| formula | symmetry | theory | net magnetic moment μ [μB per atom] |
|---|---|---|---|
| LiYGa | P-62m, no. 189 | DFT (PBE) | 0.00 |
| Na3CaMnO5 | P1, no. 1 | DFT (r2SCAN) | 0.00 |
| ZnMn2PN4 | I-42m, no. 121 | DFT (r2SCAN) | 0.00 |
| SbSCl | Pnma, no. 62 | r2SCAN+rVV10 | 0.00 |
| K4W2OCl10 | I4/mmm, no. 139 | r2SCAN+rVV10 | 0.00 |
| Ca2GaTaO6 | R-3, no. 148 | hybrid DFT (HSE06) | 0.00 |
| VWN2 | Pbcm, no. 57 | DFT (r2SCAN) | 0.00 |
| Ca4FeO5 | C2/m | r2SCAN+U+rVV10 | 0.00 |